Calculated properties

When the band of the antisymmetric deformation of CH3 bonded to Si (4 modes per cell) at the reacting site after the step O-H* + SiMe3(OMe) → O-SiMe2(OMe)* + CH4 on (101)-oriented alpha-cristobalite SiO$_2$ with 4.9 Q3 Si-OH surface sites per nm² (1.6 nm² supercell) is calculated with r²SCAN+rVV10 (remark: not checked against measurements; the product may have lower forms), the integrated IR absorption intensity per cell, polarised along the surface normal is 6.4 km/mol. We ran r²SCAN+rVV10 on the band of the antisymmetric deformation of CH3 bonded to Si (2 modes per cell) at the reacting site after the step SiH3CH3(g) → SiH2CH3* + H* (at two bonded surface atoms (bare Ge and bare Ge)) on otherwise H-covered Si(110) (1.3 nm² cell) (remark: not checked against measurements; the product may have lower forms) and found that its integrated IR absorption intensity per cell, polarised along the surface normal is 0.9 km/mol.